Simulation summary

Compound, Space group, Case, Theory, Remark, Result
tetragonal Nb-Al compound Nb4Al3, "I4/mmm, No. 139", "(001) biaxial strain, ε = +1.5%", PET-OMat-S (machine-learned potential), -, "energy relative to the unstrained cell 5.575 meV/atom; mean in-plane stress, positive in tension 3.362 GPa"
Mn2Ge, P63/mmc, +2.25% biaxial strain in the (0001) plane, DFT (PBEsol), -, "energy relative to the unstrained cell 15.31 meV/atom; mean in-plane stress, positive in tension 8.813 GPa"
PbGe2Si5, Pmm2, +1.2% uniaxial strain along [001], DFT (r2SCAN), -, "energy relative to the unstrained cell 1.066 meV/atom; uniaxial stress, positive in tension 1.226 GPa"
tetragonal Cr-Au compound CrAu2, "I4/mmm, No. 139", +2.4% strain applied along the [001] axis, MACE-MPA-0 (machine-learned potential), -, "energy relative to the unstrained cell 2.755 meV/atom; uniaxial stress, positive in tension 1.942 GPa"
cubic rubidium palladium hydride Rb2PdH6, "Fm-3m, No. 225", "(001) biaxial strain, ε = -1%", PET-OMat-S+D3(BJ) (machine-learned potential), -, "energy relative to the unstrained cell 0.271 meV/atom; mean in-plane stress, positive in tension -0.269 GPa"
monoclinic tin tungsten oxide SnWO5, "C2, No. 5", "ε = +3% along [010], all other strain components zero", DFT (r2SCAN), doubtful, energy relative to the unstrained cell 6.176 meV/atom
LiLa2NbO6, P21/c, -0.5% uniaxial strain along [001], DFT (r2SCAN), -, "energy relative to the unstrained cell 0.178 meV/atom; uniaxial stress, positive in tension -0.761 GPa"
hexagonal tantalum tungsten molybdenum nitride TaW4MoN6, "P-6m2, No. 187", "(11-20) biaxial strain, ε = -1.5%", PET-MAD-S 1.6 (machine-learned potential), -, "energy relative to the unstrained cell 8.826 meV/atom; mean in-plane stress, positive in tension -9.236 GPa"
tetragonal barium vanadium manganese phosphide BaVMnP2, "I-4m2, No. 119", "(001) biaxial strain, ε = -2.25%", SevenNet-l3i5 (machine-learned potential), -, "energy relative to the unstrained cell 6.935 meV/atom; mean in-plane stress, positive in tension -2.665 GPa"
monoclinic Cu-Ag-Al compound Cu4Ag2Al9, "C2/m, No. 12", "ε = +1.5% along [010], all other strain components zero", CHGNet 0.3.0 (machine-learned potential), -, "energy relative to the unstrained cell 1.302 meV/atom; uniaxial stress, positive in tension 1.787 GPa"
tetragonal sodium copper nitride Na5CuN2, "I4/mmm, No. 139", -0.5% strain applied along the [001] axis, MACE-MPA-0 (machine-learned potential), -, "energy relative to the unstrained cell 0.165 meV/atom; uniaxial stress, positive in tension -0.458 GPa"
alpha-lithium iodate, -, +2% strain applied along the [0001] axis, DFT (PBEsol), -, "energy relative to the unstrained cell 0.612 meV/atom; uniaxial stress, positive in tension 1.118 GPa"
CuNbO3, C2/m, +1.5% uniaxial strain along [001], DFT (PBEsol), -, "energy relative to the unstrained cell 0.360 meV/atom; uniaxial stress, positive in tension 1.184 GPa"
Ba2PbTe3, P-3m1, +1% biaxial strain in the (0001) plane, PET-MAD-S 1.6 (machine-learned potential), -, "energy relative to the unstrained cell 1.184 meV/atom; mean in-plane stress, positive in tension 0.464 GPa"
hexagonal Pb3Si3N8, "P-6, No. 174", "under biaxial strain of +1.6% in the (0001) plane, other dimensions fixed", DFT (PBEsol), -, "energy relative to the unstrained cell 4.694 meV/atom; mean in-plane stress, positive in tension 3.547 GPa"
monoclinic barium rhodium phosphide Ba4RhP, "C2/m, No. 12", "under biaxial strain of +1.6% in the (001) plane, other dimensions fixed", MACE-MPA-0 (machine-learned potential), -, "energy relative to the unstrained cell 1.731 meV/atom; mean in-plane stress, positive in tension 0.361 GPa"
orthorhombic ordered Cd0.2Zn0.8O, "Immm, No. 71", "ε = +4.5% along [010], all other strain components zero", DFT-LDA, -, "energy relative to the unstrained cell 15.99 meV/atom; uniaxial stress, positive in tension 10.36 GPa"
trigonal GaAs5Se6Te3, "P3m1, No. 156", "(0001) biaxial strain, ε = -1.5%", MACE-MPA-0+D3(BJ) (machine-learned potential), -, "energy relative to the unstrained cell 2.717 meV/atom; mean in-plane stress, positive in tension -1.254 GPa"
hexagonal nickel germanide Ni7Ge, "P-6m2, No. 187", "(0001) biaxial strain, ε = +3.6%", DFT (r2SCAN), doubtful, "energy relative to the unstrained cell 29.09 meV/atom; mean in-plane stress, positive in tension 11.26 GPa"
rhombohedral RbKSrCr2O8, "R3m, No. 160", "(0001) biaxial strain, ε = +1.5%", DFT (PBEsol), -, "energy relative to the unstrained cell 1.519 meV/atom; mean in-plane stress, positive in tension 1.039 GPa"
tetragonal In4Al2Sb3As3, "P-4m2, No. 115", "(001) biaxial strain, ε = +1.2%", DFT (PBEsol), -, "energy relative to the unstrained cell 1.861 meV/atom; mean in-plane stress, positive in tension 0.839 GPa"
monoclinic Ge6Se5Te, "C2/m, No. 12", "(010) biaxial strain, ε = -1%", DFT (PBEsol), -, "energy relative to the unstrained cell 1.927 meV/atom; mean in-plane stress, positive in tension -1.411 GPa"
monoclinic Ag-Cu-In compound AgCu2In5, "Cm, No. 8", "(001) biaxial strain, ε = -2.4%", PET-OMAD-S (machine-learned potential), -, "energy relative to the unstrained cell 5.238 meV/atom; mean in-plane stress, positive in tension -1.700 GPa"
cubic Mn-Co-In compound Mn2CoIn, "F-43m, No. 216", "(001) biaxial strain, ε = +3.6%", PET-OMat-S (machine-learned potential), -, "energy relative to the unstrained cell 9.284 meV/atom; mean in-plane stress, positive in tension 4.400 GPa"